DFT results

Q: What does RPBE//r2SCAN+rVV10 give for the etch step (*Ge)GeH3 + H(g) → *Ge• + GeH4(g) (H• breaking the last Ge-Ge back bond) on Ge(111) with one H bonded to every outermost Ge atom (surface unit cell of 1.25 nm²) (remark: r2SCAN+rVV10 missed its lab check on barriers; no saddle was found; semilocal DFT tends to lower or remove radicals' barriers)?
A: The overall barrier (largest rise from any state to a later one, desorption included) is 0.00 eV.

Task: estimate the rev-vdW-DF2//r2SCAN+rVV10 result for the ligand transfer F* + AlCl(CH3)2 → Cl* + AlF(CH3)2, which hands Cl to a top In atom (originally bonded to 6 F; already with 1 Cl in place of as many F) on InF3 (01-12) surface (surface unit cell of 1.17 nm²) (remark: r2SCAN+rVV10 missed its lab check on barriers; a barrierless path may exist; a higher saddle may lie on the way; a lower path may exist; a more strongly bound state lies off this path; other bonds change too; the barrier may be largely the molecule's release from another site).
Answer: overall barrier (largest rise from any state to a later one, desorption included) 1.99 eV

Q: What does r2SCAN+rVV10 on rescaled rev-vdW-DF2 geometries give for migration of the O atom deeper into NbSi2 at its Si-terminated (10-12) surface (starting at the energetically preferred surface site and ending at the preferred site in the first 2.15 Å below the surface, 1.0 O atoms/nm²) (remark: not checked against measurements; the saddle leads to a state with a displaced host atom)?
A: The overall barrier (without zero-point energy) is 2.31 eV.

Q: What does r2SCAN+rVV10 give for the ligand transfer Cl* + SiI(CH3)3 → I* + SiCl(CH3)3, which hands I to a top Hf atom (originally bonded to 4 O and 3 Cl) on chlorinated (-111) facet of m-HfO2 carrying 9.2 Cl per square nanometre (surface unit cell of 1.31 nm²) (remark: this method missed its lab check on barriers; a lower path may exist; includes a rearrangement after desorption; includes the strain of a crowded layer)?
A: The overall barrier (largest rise from any state to a later one, desorption included) is 2.11 eV.

Task: estimate the rev-vdW-DF2//r2SCAN+rVV10 result for the reaction N-H* + Ta(NtBu)(NEtMe)3 → N-Ta(NtBu)(NEtMe)2* + HNEtMe (first ligand exchange) on θ-TaN(0001) capped by a complete NH layer in place of the next N plane (surface cell area 0.89 nm²) (remark: r2SCAN+rVV10 missed its lab check on barriers; a higher saddle may lie on the way; crowded by its periodic images; includes a rearrangement after desorption; its electronic state is in doubt).
Answer: overall barrier (largest rise from any state to a later one, desorption included) 1.31 eV

Q: What does RPBE on rescaled rev-vdW-DF2 geometries give for outward B diffusion at Ti5Si3(0001) (Si/Ti termination) (2.1 B/nm², subsurface (≤ 2.15 Å deep) → surface, most stable site of each) (remark: not checked against measurements)?
A: The overall barrier (without zero-point energy) is 2.28 eV.

Task: estimate the HSE06-D3(BJ)//r2SCAN+rVV10 result for the reaction N-H* + Sb(NMe2)3 → N-Sb(NMe2)2* + HNMe2 (first ligand exchange) on beta-Si3N4 (0001) surface, 6.0 NH2/nm² + 6.0 NH/nm² (surface cell area 1.50 nm²) (remark: r2SCAN+rVV10 missed its lab check on barriers; includes a rearrangement after desorption).
Answer: overall barrier (largest rise from any state to a later one, desorption included) 0.93 eV

Q: What does r2SCAN+rVV10 give for the ligand transfer F* + GaCl3 → Cl* + GaFCl2, which hands Cl to a top Al atom (originally bonded to 2 O and 2 F) on fluorinated α-Al2O3(0001), with 10.2 F per nm² (1.37 nm² cell) (remark: this method missed its lab check on barriers; a higher saddle may lie on the way; a more strongly bound state lies off this path; the starting site has a lower form)?
A: The overall barrier (largest rise from any state to a later one, desorption included) is 1.71 eV.

Task: estimate the BEEF-vdW on rescaled rev-vdW-DF2 geometries result for migration of the N atom deeper into NiSi2 at its Si-terminated (111) surface (adsorbed nitrogen at 5.9 atoms per nm² (3 per cell), only the most loosely bound atom below the surface, moving from its most favorable site at most 2.58 Å deep to the most favorable one between 2.58 and 5.16 Å deep) (remark: not checked against measurements; the layer reconstructs the surface, and other reconstructions may be lower; a whole plane shifted sideways, so it may depend on the slab's size).
Answer: overall barrier (without zero-point energy) 1.63 eV

Task: estimate the RPBE//r2SCAN+rVV10 result for the ligand transfer F* + TiCl4 → Cl* + TiFCl3, which hands Cl to a top Ga atom (originally bonded to 3 F and 2 O; already with 2 Cl in place of as many F) on fluorinated β-Ga2O3(010), with 11.6 F per nm² (1.37 nm² cell) (remark: r2SCAN+rVV10 missed its lab check on barriers; a higher saddle may lie on the way; a more strongly bound state lies off this path; no saddle was found; the ligand ends on another atom; the surface is metastable, as it has a lower form).
Answer: overall barrier (largest rise from any state to a later one, desorption included) 0.15 eV

Q: What does rev-vdW-DF2 give for F out-diffusion at the Cu(100) surface (the most weakly bound atom of an adsorbed layer of 5.1 F atoms/nm² (3 per cell), with the others left on the surface, from its most stable site 2.15 to 4.3 Å deep to that on the surface) (remark: not checked against measurements; metastable, as a structure with another adatom moved lies lower; a lower route may have been missed; a lower minimum on the inner side makes the barrier from there higher; the saddle leads to a state with another adatom moved)?
A: The overall barrier (without zero-point energy) is 0.23 eV, the zero-point correction to the barrier is -0.01 eV and the rate prefactor (300 °C) is 4.2e+12 s⁻¹.

Q: What does RPBE on rescaled rev-vdW-DF2 geometries give for out-diffusion of boron at the stepped (211) surface of rhodium (1.4 B/nm², subsurface (≤ 2.15 Å deep) → surface, most stable site of each) (remark: not checked against measurements)?
A: The overall barrier (without zero-point energy) is 0.57 eV.

Task: estimate the ωB97M-V//r2SCAN+rVV10 result for the ligand transfer F* + Al(C2H5)3 → C2H5* + AlF(C2H5)2, which hands C2H5 to a top Hf atom (originally bonded to 6 F) on amorphous HfF4 (1.39 nm² cell) (remark: r2SCAN+rVV10 missed its lab check on barriers; a higher saddle may lie on the way; a lower path may exist; a more strongly bound state lies off this path; one site of one small amorphous model).
Answer: overall barrier (largest rise from any state to a later one, desorption included) 1.99 eV

Task: estimate the r2SCAN+rVV10 result for the etch step *Pt + *OH + HBr(g) → *Pt-Br + H2O(g) (HBr turning OH into H2O; once the site has reacted with 1 HBr) on Pt(111), with a quarter layer of O in fcc hollows (2×2) (1.07 nm² cell) (remark: not checked against measurements; a higher saddle may lie on the way; its electronic state is in doubt; no saddle was found; the barrier from the intact adsorbed state is unknown).
Answer: overall barrier (largest rise from any state to a later one, desorption included) 0.50 eV

Task: estimate the RPBE//r2SCAN+rVV10 result for the reaction O-H* + SiH2(NEt2)2 → O-SiH2(NEt2)* + HNEt2 (first ligand exchange) on hydroxylated wurtzite ZnO(10-10), with 3.0 terminal OH, 3.0 bridging OH and 3.0 H2O per nm² (1.34 nm² cell) (remark: r2SCAN+rVV10 missed its lab check on barriers; a higher saddle may lie on the way; a lower path may exist; the path ends above the lowest product, and the step's own rise may be far lower).
Answer: overall barrier (largest rise from any state to a later one, desorption included) 1.18 eV

Q: What does RPBE//r2SCAN+rVV10 give for the ligand transfer F* + SOCl2 → Cl* + SOFCl, which hands Cl to a top Zr atom (originally bonded to 6 F) on β-ZrF4(-111) (1.80 nm² cell) (remark: r2SCAN+rVV10 missed its lab check on barriers; includes a rearrangement after desorption; the barrier may be largely the molecule's release from another site)?
A: The overall barrier (largest rise from any state to a later one, desorption included) is 1.57 eV.

Task: estimate the rev-vdW-DF2 result for inward migration of atomic oxygen at the (100) surface of tungsten (starting at the energetically preferred surface site and ending at the preferred site in the first 2.15 Å below the surface, 1.2 O atoms/nm²) (remark: this method missed its lab check).
Answer: overall barrier (without zero-point energy) 4.66 eV, zero-point correction to the barrier 0.01 eV and rate prefactor (300 °C) 3.3e+12 s⁻¹

Q: What does RPBE//r2SCAN+rVV10 give for the ligand transfer Cl* + Hacac → acac* + HCl, which hands acac to a top Zn atom (originally bonded to 4 Cl) on δ-phase ZnCl2(100) (surface unit cell of 1.82 nm²) (remark: r2SCAN+rVV10 missed its lab check on barriers; a lower path may exist; the product has a lower form)?
A: The overall barrier (largest rise from any state to a later one, desorption included) is 2.01 eV.

Q: What does rev-vdW-DF2//r2SCAN+rVV10 give for the ligand transfer F* + Sn(acac)2 → acac* + SnF(acac), which hands acac to a top Al atom (originally bonded to 6 F) on α-AlF3(01-12), six-coordinated site (surface unit cell of 1.92 nm²) (remark: r2SCAN+rVV10 missed its lab check on barriers; a lower path may exist; the product has a lower form; the saddle may be that of another motion)?
A: The overall barrier (largest rise from any state to a later one, desorption included) is 2.42 eV.

Task: estimate the RPBE on rescaled rev-vdW-DF2 geometries result for outward N diffusion at RhAl(110) (Al/Rh termination) (1.3 N/nm², subsurface (≤ 2.15 Å deep) → surface, most stable site of each) (remark: not checked against measurements).
Answer: overall barrier (without zero-point energy) 0.18 eV

Q: What does HSE06-D3(BJ)//r2SCAN+rVV10 give for the reaction Si-H* + Ta(OEt)5 → Si-Ta(OEt)4* + EtOH (ligand exchange on a hydrogen-ended surface) on (2×1) dimer reconstruction of silicon (100) bearing one chemisorbed hydrogen atom on each dimer atom (1.18 nm² surface cell) (remark: not checked against measurements)?
A: The overall barrier (largest rise from any state to a later one, desorption included) is 1.02 eV.

Q: What does RPBE//r2SCAN+rVV10 give for the reaction O-H* + O-Ga(NMe2)2* → (O)2Ga(NMe2)* + HNMe2 (later ligand exchange; following O-H* + Ga(NMe2)3 → O-Ga(NMe2)2* + HNMe2; the grafted Ga is bonded to one O and one OH of the surface) on non-crystalline SiO2 bearing 4.1 surface OH groups per nm² (1.45 nm² surface cell) (remark: r2SCAN+rVV10 missed its lab check on barriers; one patch of a glass that a learned potential made; the path ends above the lowest product, and the step's own rise may be far lower; the starting surface has a lower form)?
A: The overall barrier (largest rise from any state to a later one, desorption included) is 1.56 eV.

Task: estimate the HSE06-D3(BJ)//r2SCAN+rVV10 result for the reaction O-H* + Ti(NMe2)4 → O-Ti(NMe2)3* + HNMe2 (first ligand exchange) on 4H-SiC(0001), with one OH on each top Si atom (0.98 nm² cell) (remark: r2SCAN+rVV10 missed its lab check on barriers; includes a rearrangement after desorption; on the hexagonally stacked one of this polytype's two terraces).
Answer: overall barrier (largest rise from any state to a later one, desorption included) 0.23 eV

Q: What does RPBE//r2SCAN+rVV10 give for the reaction O-Ti(OiPr)3* → O-TiH(OiPr)2* + Me2C=O (β-hydride elimination; following O-H* + Ti(OiPr)4 → O-Ti(OiPr)3* + iPrOH; the grafted Ti is bonded to one O and one OH of the surface) on hydroxylated anatase TiO2(001), with 4.7 terminal OH per nm² (1.28 nm² cell) (remark: not checked against measurements; the path ends above the lowest product, and the step's own rise may be far lower; the saddle may be that of another motion)?
A: The overall barrier (largest rise from any state to a later one, desorption included) is 2.41 eV.